## Si(NH3)2F4·2NH3 (space group #64)
HSE results
theoretical smallest direct band-gap energy Eg,dir: 6.88 eV
theoretical band gap with SOC: 6.88 eV

## Cs2KMo3F12 (space group #166)
r2SCAN+U results
theoretical smallest direct band-gap energy Eg,dir: 3.52 eV